Computed values

RPBE//rev-vdW-DF2 predicts that the step from cyclo[C(CH2)CCCHCH(O)]* and O* (initial state) to cyclo[C(CH)CCCHCH(O)]* and OH* (final state) on the Ir(100) facet has an activation barrier from the separately adsorbed reactants of 1.38 eV.